r2SCAN gives the (11-20) surface of CoPt3Ni3 [R3m] (5.3 Å film) (remark: doubtful: it includes the strain energy of another functional's geometry) a specific surface energy of 2.1 J m⁻².

r²SCAN+rVV10 gives the (100) O<sub>8</sub>SrV<sub>3</sub> surface [#12] (t<sub>film</sub> = 8.6 Å) an ionization energy of 5.7 eV.

r2SCAN gives a Hf dopant on a Zr site in AgIn<sub>2</sub>Zr [#123] (1 in every 8 substituted) (remark: doubtful) a substitutional energy of 0.6 eV.

r2SCAN predicts that a neutral Ag vacancy (4-fold site) in SrAg5Se4 [Immm] (30-atom cell, from the pure elements) (remark: doubtful: it includes the strain energy of another functional's geometry) has a ΔE<sub>f</sub> of 0.7 eV.